First-principles data

crystal  space group  system  method  remark  result
GeO2Sn  P4mm  -  LDA  -  directionally averaged hole effective mass (harmonic mean) 1.017 m_0
cesium indium chloride (CsInCl4)  P42/nmc  at 8 GPa  PBE  doubtful  directionally averaged hole effective mass (harmonic mean) 1.062 m_0
gallium aluminum nitride (Ga2AlN3)  Cm  (100) in-plane biaxial strain of +4.5%  PBEsol  -  directionally averaged hole effective mass (harmonic mean) 0.451 m_0; strain energy per atom 47.20 meV/atom; mean in-plane stress σ∥ (positive = tensile) 14.59 GPa
gallium tantalum oxide (GaTaO4)  C2  -  LDA  doubtful  directionally averaged hole effective mass (harmonic mean) 4.918 m_0
In4SSe2Te  -  two-dimensional crystal  GLLB-SC  -  directionally averaged hole effective mass (harmonic mean) 0.281 m_0
Pb4SeS3  P4/mmm  -  rev-vdW-DF2  doubtful: the gap is so narrow that the bands may be inverted  directionally averaged hole effective mass (harmonic mean) 0.121 m_0
scandium lutetium sulfide (ScLuS3)  R-3c  -  PBEsol  -  directionally averaged hole effective mass (harmonic mean) 0.367 m_0
S3Se5W4  P3m1  (0001) in-plane biaxial strain of -2%  LDA  -  directionally averaged hole effective mass (harmonic mean) 1.089 m_0
MoSSe3W  P3m1  (0001) in-plane biaxial strain of -1.5%  PBE+D3(BJ)  -  directionally averaged hole effective mass (harmonic mean) 0.967 m_0; strain energy per atom 6.914 meV/atom; mean in-plane stress σ∥ (positive = tensile) -3.841 GPa
AsCa3Sb  Pmm2  -  RPBE  doubtful  directionally averaged hole effective mass (harmonic mean) 0.723 m_0
lithium strontium tin sulfide (Li2SrSnS4)  I-42m  -1.2% strain applied along the [100] axis  PBE+D3(BJ)  -  directionally averaged hole effective mass (harmonic mean) 0.772 m_0; strain energy per atom 0.725 meV/atom; applied uniaxial stress (σ > 0 for tension) -0.887 GPa
HfZr2TiO8  I-4  +2% uniaxial strain along [001]  PBEsol  -  directionally averaged hole effective mass (harmonic mean) 1.571 m_0; strain energy per atom 3.413 meV/atom; applied uniaxial stress (σ > 0 for tension) 5.271 GPa
LaAsO4  Cmc21  -  PBE  doubtful  directionally averaged hole effective mass (harmonic mean) 2.946 m_0
Ca2PbMnO6  I4/m  -  PBE  doubtful  directionally averaged hole effective mass (harmonic mean) 2.098 m_0
ZnF2  Pbcn  -  PBEsol  doubtful  directionally averaged hole effective mass (harmonic mean) 3.352 m_0
GeSi7  R3m  +3% uniaxial strain along [0001]  PBE  -  directionally averaged hole effective mass (harmonic mean) 0.200 m_0